[DFT (PBEsol)] MgBa2O3 [C2/c, monoclinic], (001) facet, 12.5 Å thick film: surface energy σ = 0.73 J m⁻²
[SevenNet-0 (machine-learned potential)] IrCr [P4/mmm, tetragonal], (101) facet, 8.6 Å thick film: surface energy σ = 1.81 J m⁻²
[PET-MAD-S 1.6 (machine-learned potential)] Zn4Pd2Pt3 [P-3m1, trigonal], (11-20) facet, 4.3 Å thick film: surface energy σ = 1.44 J m⁻²
[WC] RuRb2I6 [Fm-3m, cubic], (111) facet, 19.1 Å thick film (remark: doubtful: it includes the strain energy of another functional's geometry): surface energy σ = 0.09 J m⁻²